First-principles data

* GaAg$_{2}$Li (No. 225): vdW-DF-C09 N(E) within ~0.4 eV of E$_{F}$ 0.266 states/eV per atom
* Ge$_{2}$SSe (No. 11), two-dimensional structure, 3-layer: DFT (LDA) EA 3.90 eV
* SnGe$_{2}$N$_{4}$(010) surface (No. 11), 8.0 Å thick: PBEsol+D3(BJ) theoretical band gap 0.25 eV
* Ta2O5 (Cmmm), (010) surface, 19.7 Å film: HSE06@PBE EA 4.05 eV [lab value: Ta2O5 (phase not stated): electron affinity = 3.3 eV]
* Pd(111) surface, 9.0 Å thick: EAM (force field) surface energy γ 1.22 J/m2 [lab value: Pd (fcc, Fm-3m): mean surface energy = 2.1 J/m²]
* AlInSc$_{3}$N$_{5}$(010) surface (No. 44), 9.0 Å thick: DFT-PBEsol IP 4.05 eV
* AlAs, thin (110)-oriented layer, t ≈ 10 Å, outermost As atoms replaced with P: DFT-PBE mean nearest-neighbour distance 2.412 Å, vertical height h between the lowest and highest atoms 8.223 Å, distance from a substituted site to the nearest host atom in the film 2.370 Å
* MoW$_{2}$S$_{4}$Se$_{2}$ (No. 8), two-dimensional structure, 2-layer: HSE06@PBE theoretical band gap 1.79 eV
* SnCdSe2 (P4/mmm): DFT-PBEsol N(E) within ~0.4 eV of E$_{F}$ 0.193 states/eV per atom
* TiVCo2Si2 (Pmn21), (100) surface, 5.4 Å film: DFT (r2SCAN) N(E) within ~0.2 eV of E$_{F}$ 0.998 states/eV per atom
* Ge5Si7 (P3m1), neutral Ge vacancy (site 1 of 5), 36-atom cell, Ge-rich: PET-OMat-S (machine-learned potential) energy of formation 3.46 eV
* AlScN$_{2}$ (No. 123), $\mathrm{Ga_{Sc}}$ center, +2% biaxial strain in the (001) plane, 1/8 doping: hybrid DFT (HSE06) theoretical largest energy gap near the Fermi level 2.317 eV, theoretical E$_{gap}$ (HOMO-LUMO) 2.317 eV